Calculated properties

Task: estimate the DFT-r2SCAN result for La2Ru2Sn (C2/c).
Answer: volume 23.8 Å³/atom

Task: estimate the r2SCAN+rVV10 result for Hf₈CsN₁₀ (R3m).
Answer: net moment 0.00 μB/atom

Q: What does r2SCAN+rVV10 give for Bi₃Y₂Ba₂ (R3̄m) (remark: the magnetic order is undecided)?
A: The largest atomic moment is 0.06 μB, the magnetisation is 0.04 T and the size of the spin polarisation at Fermi level is 18 %.

Q: What does DFT-r2SCAN give for TaYN₂ (P6₃/mmc)?
A: The volume is 12.1 Å³/atom.

Q: What does DFT-r2SCAN give for IrSnCl₅ (P2₁)?
A: The computed band gap is 2.17 eV.

Q: What does r2SCAN+rVV10 give for the (610) face of PtRbCs₅Te₂ (Pnma)?
A: The surface energy is 0.30 J/m2.

Task: estimate the r2SCAN+rVV10 result for PdCO₃ (Pnma).
Answer: volume 11.8 Å³/atom

Task: estimate the DFT-HSE06 result for MgCu₂SiSe₄ (I4̄2m).
Answer: computed band gap 2.05 eV